Calculated properties

amorphous In-Zn oxide (In:Zn = 5:1), O atom (bonded to 3 In and 1 Zn at 1.99 to 2.29 Å), defect-free, quenched sample 4; DFT-r2SCAN (remark: such values missed their lab check; a learned potential made the glass; the sign means little, as η is near 1); oxygen-17 quadrupolar coupling C_Q 2.43 MHz; asymmetry parameter η of the electric field gradient tensor 0.93
beta-Si3N4, Hg(Si) defect, charge -1, spin 1/2, about Cs symmetry, nucleus: N with 3 Si at 1.73 to 1.74 Å, 2.58 Å from the atom with the most spin; DFT-HSE06; net p-electron spin within the atom's projector augmented-wave sphere 0.056 electrons
rhombohedral LaAlO3 in R-3c, Gd on Al's site; DD-RSH-CAM (remark: r2SCAN misplaces the host's 4f levels; the host's gap may be too wide); charge-state transition level (+1/0) referenced to the VBM 1.20 eV; charge-state transition level (+1/0) under the CBM 5.22 eV
gaseous Mo(CO)5(SMe2), name: pentacarbonyl(dimethyl sulfide)molybdenum; binary-encounter-Bethe (BEB) theory on Hartree-Fock orbitals with an ωB97M-V threshold (remark: not checked against measurements); electron-impact ionisation rate coefficient for Maxwellian electrons at kT = 2 eV 1.2e-15 m³/s; electron-impact ionisation rate coefficient for Maxwellian electrons at kT = 3 eV 6.8e-15 m³/s; electron-impact ionisation rate coefficient for Maxwellian electrons at kT = 5 eV 3.6e-14 m³/s; electron-impact ionisation rate coefficient for Maxwellian electrons at kT = 10 eV 1.7e-13 m³/s
H-covered (000-1) surface of InN, reaction GeH4(g) + H* → GeH3* + H2(g) (exchange with a surface group; the molecule's H atom bonds to the surface group's H atom, and the rest of the molecule stays on the surface) at a surface N atom, H on 3 of every 4 surface atoms, 1.30 nm² slab cell; HSE06-D3(BJ)//r²SCAN+rVV10 (remark: not checked against measurements; the saddle covers only part of the step); transition-state energy relative to the adsorbed state 0.99 eV; apparent barrier referenced to separated reactants 0.57 eV; backward barrier from the adsorbed products 0.58 eV; Ea,overall incl. desorption (largest energy increase from any state to a later one) 0.99 eV
(001)-oriented polar orthorhombic HfO2 (space group Pca2_1) between short-circuited zirconium-terminated ZrB2(0001) electrodes, 8 cation planes thick, AlB2-type ZrB2 strained to fit the film, abrupt single-domain model, polarization counted from cubic fluorite, at the interface that the polarization points toward; r²SCAN+rVV10 (remark: not checked against measurements; the film reconstructed here); number of contacts from film O to electrode Zr, normalized by interface area 22.9 per nm²; min. contact length (film O to electrode Zr) 2.16 angstrom; mean contact distance between the film's oxygen and the electrode's zirconium atoms 2.37 angstrom; number of contacts from film Hf to electrode Zr, normalized by interface area 28.0 per nm²; min. contact length (film Hf to electrode Zr) 3.08 angstrom; mean contact distance between the film's hafnium and the electrode's zirconium atoms 3.49 angstrom
Mg-doped m-Hf0.5Zr0.5O2 (P21/c), 6.25 cat% Mg, with 3.12% compensating O vacancies, epitaxial constraint: polar phase (111), biaxial strain -2%, orientation of lowest energy for this phase, 1 SQS, Hf15Zr15Mg2O62; r²SCAN+rVV10 (remark: not checked against measurements; the monoclinic phase is strongly distorted); shortest axis of the pseudocubic unit cell 5.055 angstrom; pseudocubic lattice parameter bpc, with apc ≤ bpc ≤ cpc 5.132 angstrom; largest of the three pseudocubic cell lengths 5.292 angstrom
amorphous oxide of In and Ga in the atomic ratio 1:2, O atom (bonded to 3 Ga; 3.99 Å from the defect) at interstitial H (charge +1; as a hydroxyl; nearest metals Ga at 2.4 Å, In at 2.6 Å, In at 2.7 Å, In at 3.0 Å and Ga at 3.1 Å); LAK on r²SCAN geometries (remark: such values missed their lab check; a learned potential made the glass); oxygen-17 quadrupolar coupling C_Q 5.19 MHz
bare anatase TiO2(101), ordered monolayer of the thiol C6HF5S (R-SH → RS* + H*, R = pentafluorophenyl, H* on a surface anion); BEEF-vdW on rev-vdW-DF2 geometries (remark: this kind of calculation missed its lab check); coverage Γ of lowest E per molecule (tested at 2.07, 2.58 and 3.45) 2.58 molecules/nm²
bare C54-TiSi2(001), C atom (in C9H24N3Ti; bonded to 3 H and N; C-N 1.47 Å; one of 2 alike) of reacted Ti(NEtMe)4 (split into C9H24N3Ti (on Si and Ti) and C3H8N (on Ti)), coverage 0.64 per nm²; PBEsol ΔSCF on r²SCAN+rVV10 geometries (remark: not checked against measurements; the thin slab distorts; the surface is metastable, as it has a lower form; other products may be lower); core-level C 1s binding-energy shift (relative to C bonded to 3 H and N in gaseous Ti(NEtMe)4, a mean over 4 such atoms, after adding the adsorbate-free surface's work function) -1.47 eV
the reaction O3* → O2* + O* on Rh(211) precovered with 1.7 (MeCp) per nm², 1.78 nm² cell; RPBE//rev-vdW-DF2 (remark: an adsorbed state may be short-lived; it may split as it lands; the layer has a lower arrangement that the search missed; no saddle was found on the path); top of the proposed energy profile, referenced to the adsorbed reactant 0.28 eV
protolytic elimination of H2 from GeHF3 + HF to form GeF4 in the gas phase; CCSD(T)//ωB97X-D3(BJ) (remark: the same calculation in ωB97M-V missed its lab check on activation energies; its basis overbinds saddles with such heavy atoms, so the barrier is probably too low); activation enthalpy ΔH‡ at 298 K for the singlet pathway from isolated reactants 163.2 kJ mol⁻¹
gaseous HfClBr2, name: dibromochlorohafnium; G0W0@ωB97X-D3(BJ)//ωB97X-D3(BJ) (remark: not checked against measurements); ionisation energy of occupied level 1, counted from the highest, degenerate levels grouped 7.9 eV; ionisation energy of occupied level 2, counted from the highest, degenerate levels grouped 11.2 eV; ionisation energy of occupied level 3, counted from the highest, degenerate levels grouped 11.6 eV; ionisation energy of occupied level 4, counted from the highest, degenerate levels grouped 12.1 eV; ionisation energy of occupied level 5, counted from the highest, degenerate levels grouped 12.6 eV; ionisation energy of occupied level 6, counted from the highest, degenerate levels grouped 12.7 eV
Ta2O5 (amorphous, 4.7 surface OH per nm²), N atom (in C9H17N2Zr; bonded to 2 C and Zr; one of 2 alike) of the adsorbed product of the step O-H* + ZrCp(NMe2)3 → O-Zr(C5H5)(NMe2)2* + HNMe2, surface concentration Γ = 0.79 nm⁻²; r²SCAN+rVV10 (remark: one small patch, and a learned potential made the glass; the surface is metastable, as it has a lower form; the product may have lower forms); N-C bond length (min) 1.44 angstrom; longest N–C bond length 1.45 angstrom; bond length d(N-Zr) 2.05 angstrom; height along the surface normal, measured from the adsorbate-free slab's topmost heavy atom 2.9 angstrom
zincite (ZnO), Li(Zn)-Li(Zn) associate, ground-state configuration in each charge state; DFT-HSE06 (remark: not checked against measurements); thermodynamic transition level ε(0/-1) relative to the valence band maximum at a hydrostatic volumetric strain of -1.5% 0.616 eV; thermodynamic transition level ε(0/-1) relative to the valence band maximum at a hydrostatic volumetric strain of +1.5% 0.766 eV; (0/-1) charge transition level above the VBM at -2% biaxial strain in the (001) plane 0.594 eV; (0/-1) charge transition level above the VBM at +2% biaxial strain in the (001) plane 0.802 eV; thermodynamic transition level (0/-1) relative to the valence band maximum, uniaxial stress along [100] giving -1% strain, energetically preferred orientation 0.700 eV; thermodynamic transition level (0/-1) relative to the valence band maximum, uniaxial stress along [100] giving +1% strain, energetically preferred orientation 0.718 eV
individual Pb atom on an uncovered AlN(10-10) substrate; transition-state theory on r²SCAN+rVV10 (remark: this method missed its lab check on barriers; assumes that the spin changes freely along the path); k_hop per path along the easiest direction (T = 25 °C) 1.7e+08 s⁻¹; k_hop per path along the easiest direction (T = 100 °C) 1.1e+09 s⁻¹; k_hop per path along the easiest direction (T = 250 °C) 9.5e+09 s⁻¹; k_hop per path along the easiest direction (T = 400 °C) 3.1e+10 s⁻¹
an O vacancy with added 2 H near the interface of amorphous Al2O3 on amorphous SiO2, 5.2 Å into the amorphous Al2O3 from interface 1; DFT-HSE06 (remark: one site in one model; a nearby site is lower; a lower state of another sort isn't counted; includes a wider rearrangement of the stack; a lower structure may be missing; not checked against measurements); binding energy (positive if bound) relative to 2 separate atoms of interstitial H 2.1 Å into the amorphous Al2O3, Fermi level at mid-gap of amorphous Al2O3 2.05 eV
amorphous oxide of Ga and Zn in the atomic ratio 1:2, Ga atom (bonded to 4 O at 1.80 to 1.90 Å) (the lower in coupling of 2 such), melt-quench model no. 5, without defects; HSE06 on r²SCAN geometries (remark: such values missed their lab check; a learned potential made the glass); C_Q (e²qQ/h) of ⁷¹Ga -20.8 MHz
Si0.5Ge0.5(100)-(2×1):H (one H per dimer atom), etch step (*Ge)2(*SiH)Ge• + CH2F2(g) → (*Ge)2(*SiH)GeF + CH2F(g) (the dangling bond taking F from CH2F2), 1.22 nm² slab model; RPBE//r²SCAN+rVV10 (remark: r2SCAN+rVV10 missed its lab check on barriers; one random arrangement of the alloy; semilocal DFT tends to lower or remove radicals' barriers); intrinsic activation barrier (referenced to the adsorbed reactants) 1.02 eV; ΔE‡ measured from the separated reactants 1.19 eV; backward barrier from the surface-bound products 0.61 eV; effective activation energy Ea,eff (largest rise from any state to any subsequent state, desorption included) 1.19 eV
gas-phase reaction CH2CHNCCH2 → CH2CN + CH2CH; ωB97M-V//PBE0-D3(BJ) (remark: not checked against measurements); heat of reaction, ΔH, at 298 K 286.6 kJ mol⁻¹
ZrN in Fm-3m, Os on N's site; DFT-r2SCAN; Bader charge on Os -2.01 e; atomic magnetic moment of osmium 0 μB; relaxation volume 17.7 Å³; minimum Os-Zr distance 2.45 angstrom
Ru1 Si1 in No. 221, free-standing (110) slab, 2.27 nm thick,, number of atomic layers: 11, T: 300 K, transport axis: [001]; DFT-r2SCAN (remark: not checked against measurements); ballistic Landauer conductance per width 17.8 G₀/nm; ballistic conductance per unit area 0.609 ×10¹⁵ S/m²; per-area ballistic conductance ratio (G/A)/(G/A)_bulk 1.41; bulk-normalized conductivity (CRTA, same τ as bulk) 1.09
slab model of the orthorhombic Pca21 ZrO2 (010) surface (free-standing, 6 cation layers), top and bottom surfaces each losing 1 O per 27 Å² cell and gaining 2 Cl per O lost, polar direction c; PBEsol on r²SCAN+rVV10 geometries (remark: not checked against measurements; the bare film is only metastable); substitution energy per O replaced with 2 Cl, relative to the clean slab, with HCl as reactant and H2O as by-product (negative if exothermic) -1.417 eV
Ta(110) (clean surface), ordered monolayer of the phosphonic acid C12H11O3P (R-PO(OH)2 → RPO3H* + ½ H2, R = biphenyl-4-yl), 2-molecule cell, 4.35 molecules/nm²; rev-vdW-DF2 (remark: not checked against measurements); average reaction energy per adsorbate (uncoated surface and gas as reference, negative = favourable) -3.54 eV; monolayer formation energy per unit area from the uncoated surface and the gas (negative if favourable) -15.4 eV/nm²; substrate work function before coating 4.98 eV